Computed values

- Ti5Al2CN2 in No. 166, neutral Vac_Ti center (next to 3 N), 40 atoms per supercell: DFT-HSE06 density of electronic states g(E) within roughly 0.4 eV on either side of the Fermi level 0.315 states/eV per atom
- ordered ScSe0.8S0.2 in No. 87, Cl_Se center, 1 of 12 replaced: DFT-PBEsol density of electronic states g(E) within roughly 0.4 eV on either side of the Fermi level 0.540 states/eV per atom
- NbAu2 in No. 191, Sn_Nb center, 1 of 9 replaced: DFT-PBEsol density of electronic states g(E) within roughly 0.4 eV on either side of the Fermi level 0.453 states/eV per atom
- Au12CuIn3 in No. 38: r2SCAN+D3(BJ)-ATM density of electronic states g(E) within roughly 0.4 eV on either side of the Fermi level 0.292 states/eV per atom
- Hf2ZrIrN in Cmcm, Ru substituting for Ir, 1 in 6: DFT-r2SCAN density of electronic states g(E) within roughly 0.4 eV on either side of the Fermi level 0.471 states/eV per atom
- Au7Ag2 in P-31m, Zn substituting for Au (next to 6 Ag and 6 Au), 1 in 21: r2SCAN+SOC (remark: doubtful) density of electronic states g(E) within roughly 0.4 eV on either side of the Fermi level 0.289 states/eV per atom
- WAl12 in No. 204, Sb_W center, 1 of 4 replaced: DFT-r2SCAN density of electronic states g(E) within roughly 0.4 eV on either side of the Fermi level 0.310 states/eV per atom
- Ti4Cu9Ag3 in No. 221: DFT-PBEsol density of electronic states g(E) within roughly 0.4 eV on either side of the Fermi level 0.690 states/eV per atom
- AlB2-type BaGa2, neutral H_i center, 24 atoms per supercell: DFT-r2SCAN density of electronic states g(E) within roughly 0.4 eV on either side of the Fermi level 0.481 states/eV per atom
- HfCoAl2 in No. 123: DFT-r2SCAN density of electronic states g(E) within roughly 0.4 eV on either side of the Fermi level 0.508 states/eV per atom, degree of spin polarisation around E_F -14.75 %, maximum local spin moment 0.857 μB
- Ta6Mo5Co in No. 71: optPBE-vdW density of electronic states g(E) within roughly 0.4 eV on either side of the Fermi level 0.647 states/eV per atom
- La3Y2Sn3 in No. 193, In_Sn center, 1 of 12 replaced: DFT-PBEsol density of electronic states g(E) within roughly 0.4 eV on either side of the Fermi level 1.044 states/eV per atom
- La2AuGa7 in No. 115, Ag_Au center, 1 of 4 replaced: DFT-r2SCAN density of electronic states g(E) within roughly 0.4 eV on either side of the Fermi level 0.275 states/eV per atom
- TaPd6Bi in P4/mmm: DFT-r2SCAN density of electronic states g(E) within roughly 0.4 eV on either side of the Fermi level 0.519 states/eV per atom
- Zr4NbZn5 in No. 123: DFT-PBEsol density of electronic states g(E) within roughly 0.4 eV on either side of the Fermi level 0.644 states/eV per atom
- Co8PdS8 in No. 139: BEEF-vdW density of electronic states g(E) within roughly 0.4 eV on either side of the Fermi level 0.517 states/eV per atom
- Pt3Pd5 in No. 166, Au_Pd center (site 3 of 3), 1 of 20 replaced: HISS density of electronic states g(E) within roughly 0.4 eV on either side of the Fermi level 1.075 states/eV per atom
- gamma-pentaniobium trisilicide, Hf_Nb center (8-fold site), dopant: Hf, 10%: WC density of electronic states g(E) within roughly 0.4 eV on either side of the Fermi level 0.756 states/eV per atom
- A15 Nb3Au: r2SCAN+SOC density of electronic states g(E) within roughly 0.4 eV on either side of the Fermi level 1.134 states/eV per atom
- Y2RhNi3Ga4 in No. 21, Pb_Ga center (site 1 of 3), 1 of 12 replaced: DFT-r2SCAN density of electronic states g(E) within roughly 0.4 eV on either side of the Fermi level 0.562 states/eV per atom
- Y5SiSe5 in No. 12: DFT-PBEsol density of electronic states g(E) within roughly 0.4 eV on either side of the Fermi level 0.202 states/eV per atom, polycrystalline shear modulus in the Voigt-Reuss-Hill approximation 42.44 GPa, modulus of elasticity (Hill average) 104.8 GPa, Poisson's ratio (Voigt–Reuss–Hill average) 0.234, isotropic aggregate V_P 4.854 km s⁻¹, v_t (polycrystal) 2.859 km s⁻¹
- Heusler MnFe2Si: DFT-r2SCAN density of electronic states g(E) within roughly 0.4 eV on either side of the Fermi level 0.722 states/eV per atom, degree of spin polarisation around E_F 93.94 %, maximum local spin moment 2.828 μB
- AgCu in No. 166, Cd_Cu center, 1 of 16 replaced: DFT-r2SCAN density of electronic states g(E) within roughly 0.4 eV on either side of the Fermi level 0.287 states/eV per atom
- TaCo2Al in No. 225, Li_Al center, 1 of 8 replaced: DFT-HSE06 density of electronic states g(E) within roughly 0.4 eV on either side of the Fermi level 0.290 states/eV per atom, degree of spin polarisation around E_F 30.57 %, net spin magnetic moment per cell 14.11 μB, maximum local spin moment 1.321 μB
- Sb4As2SeS2 in No. 12: HLE17 density of electronic states g(E) within roughly 0.4 eV on either side of the Fermi level 0.135 states/eV per atom
- Pd2Au2Cu in No. 12: HSE03 density of electronic states g(E) within roughly 0.4 eV on either side of the Fermi level 0.276 states/eV per atom
- Co2PdNiTe6 in R3: SG4 density of electronic states g(E) within roughly 0.4 eV on either side of the Fermi level 0.686 states/eV per atom
- Ba2VS4 in No. 11, Cr_V center, 1 of 4 replaced: DFT-r2SCAN density of electronic states g(E) within roughly 0.4 eV on either side of the Fermi level 0.232 states/eV per atom, degree of spin polarisation around E_F 98.99 %, net spin magnetic moment per cell 5 μB, maximum local spin moment 1.895 μB
- Sc4AgCu in No. 123: DFT-PBEsol density of electronic states g(E) within roughly 0.4 eV on either side of the Fermi level 1.318 states/eV per atom, degree of spin polarisation around E_F 6.34 %, maximum local spin moment 0.270 μB
- Pt5Zn in No. 123, Ni_Pt center (site 2 of 3), 1 of 20 replaced: DFT-HSE06 density of electronic states g(E) within roughly 0.4 eV on either side of the Fermi level 0.773 states/eV per atom
- Pt2Pd3 in No. 139: DFT-r2SCAN density of electronic states g(E) within roughly 0.4 eV on either side of the Fermi level 1.598 states/eV per atom
- Nb2S in No. 12, Cl_S center (site 1 of 2), 1 of 12 replaced: GFN1-xTB (tight binding) density of electronic states g(E) within roughly 0.4 eV on either side of the Fermi level 1.607 states/eV per atom